Computed values

* Cu2CdGeTeSe3 in Cm: DFT-HSE06 calculated minimum direct energy gap 0.79 eV, calculated E_g^SOC 0.67 eV
* MoZnGa2 in I4/mmm: OFR2 magnetization M 0.0 Bohr magnetons per atom
* KDy2CuO4 in P-3m1: r2SCAN+U calculated density 6.52 g/cm³, E_compound − E_competing phases 31 meV per atom
* Co6MgSi6 in P6/mmm: DFT-r2SCAN calculated density 6.01 g/cm³, E_compound − E_competing phases 108 meV per atom, cohesive energy per atom 4.80 eV atom⁻¹, density of states at the Fermi level 0.32 per eV per atom
* B-vanadia: r2SCAN+U with the gap of HSE06, with independent particles k_film(248 nm) 1.90, refractive index n of the film at 248 nm 2.78
* Al2PtNiSi2 in P-4m2: r2SCAN, for the best-conducting or the mean polarisation energy of the first plasmon for the polarisation of highest conductivity or averaged over polarisations 2.07 eV
* Ac2Cu2O5 in Pbam: r2SCAN+U calculated band-gap energy 1.2 eV
* Bi3Rh3O11 in P-1: DFT-r2SCAN (remark: the magnetic order is undecided) magnetization M 0.1 Bohr magnetons per atom